Simulation summary

wurtzite ZnO (P63mc) by HSE06@PBE => computed minimum direct band gap 2.465 eV [observed: band gap = 3.2 eV (wurtzite)]